Computed values

When C substituting for N (next to 2 Mg, 3 Nb and 1 Sc) in MgScNb2N4 in P2/m (1 in 16) is calculated with r2SCAN+D3(BJ) (remark: doubtful: the cell isn't fully relaxed), the density of states within about 0.4 eV of the Fermi level is 0.190 states/eV per atom.

When LiSrHTa2O7 in Ama2 is calculated with r2SCAN meta-GGA, the calculated widest gap near the Fermi level is 2.927 eV and the calculated gap between filled and empty levels is 2.927 eV.

We ran r2SCAN meta-GGA on Ti substituting for Y in Ba3YSb3 in C2/c (1 in 4) and found that its lattice constant a is 10.67 Å, its lattice constant b is 13.57 Å, its lattice constant c is 8.621 Å, its mean distance from the doped site to its 5 nearest neighbours is 2.987 Å and its change in volume per atom is -1.741 %.

We ran SevenNet-0 (machine-learned potential) on Nb5 V1 W4(110) surface in P4/mmm, #123 (9.0 Å thick film) and found that its surface energy is 2.94 J/m².

We ran DFT (PBEsol) on a neutral Ag monovacancy (V_Ag) (site 2 of 2) in Ag3 Ni3 O8 Te1 in C2/m, #12 (30-atom supercell) (remark: doubtful: the average over energy may be far from the value at the Fermi level itself, and can even change the other way) and found that its spin polarisation near the Fermi level is 81.56 %.

When Ba7SrPb2Te10 in Amm2 is calculated with DFT (PBEsol), the formation energy is -1.45 eV per atom.

When Cr4 Sn1 in I4/m, #87 is calculated with r2SCAN meta-GGA, the density of states within about 0.4 eV of the Fermi level is 0.657 states/eV per atom.

When a neutral Nb-on-Fe antisite defect (Nb_Fe) in Fe2 Nb1 in Fd-3m, #227 (24-atom supercell) is calculated with HSE06 hybrid DFT, the density of states within about 0.4 eV of the Fermi level is 0.573 states/eV per atom, the spin polarisation near the Fermi level is 50.37 %, the net spin moment of the cell is 37.79 μB and the largest spin moment on one atom is 3.017 μB.